First-principles data

Within DD-PBE0 on HSE06 geometries, Nb on Hf's site next to interstitial N in monoclinic HfO2 [P21/c] (charge -1, spin 1/2, about C1 symmetry, nucleus: Hf with 7 O at 2.03 to 2.86 Å and 1 N at 2.18 Å, 3.53 Å from the atom with the most spin) (remark: this charge is never the stable one) is found to have a net spin on the atom (in its Voronoi cell) of 0.008 electrons.

The complex formed by silicon-site vanadium and carbon-site sulfur in 4H-SiC (4H polytype, charge 0, spin 3/2, on the quasi-cubic site of C and the quasi-cubic site of Si, about Cs symmetry, nucleus: Si with 4 C at 1.82 to 1.91 Å, 3.14 Å from the atom with the most spin, mean of 2 alike) was studied in DD-PBE0 on HSE06 geometries, where its net spin on the atom (in its Voronoi cell) equals 0.024 electrons.